Calculated properties

Compound; Symmetry; Functional; Remark; Net magnetic moment [μB per atom]
strontium copper scandium selenide (SrCuScSe₃); Cmcm, orthorhombic; r2SCAN; -; 0.0
UMn; Fd-3m; r2SCAN; -; 0.5
ZrCuZn₅ intermetallic; Pnma, orthorhombic; r2SCAN; -; 0.0
AuGe4; Ccce; r2SCAN; -; 0.0
Ni4Zn3Si; Im-3m; r2SCAN; -; 0.0
potassium lithium copper arsenide (KLi₂Cu₃As₂); R3̄m, rhombohedral; r2SCAN; -; 0.0
K2PdBr4; P4/mmm; r2SCAN+rVV10; -; 0.0
magnesium zirconium nitride (MgZrN₂); I4₁/amd, tetragonal; HSE06+D3; -; 0.0
Y₄Mg₃Co₂ intermetallic; P2/m, monoclinic; r2SCAN+rVV10; -; 0.0
V₆GaBi intermetallic; Pm3̄, cubic; r2SCAN; -; 0.0
Th2FeB10; Pbam; r2SCAN; -; 0.0
Sc₄GeS₂; Cmcm, orthorhombic; r2SCAN; -; 0.0
ikunolite (Bi₄S₃); R3̄m, rhombohedral; rev-vdW-DF2; -; 0.0
cesium terbium cadmium telluride (CsTbCdTe₃); Cmcm, orthorhombic; r2SCAN+rVV10; 4f moments left out; 0.0
ordered AlSb₀.₁₂₅As₀.₈₇₅; F4̄3m, cubic; r2SCAN+rVV10; -; 0.0
ordered W₀.₅Mo₀.₅O₂; P1̄, triclinic; r2SCANh; -; 0.0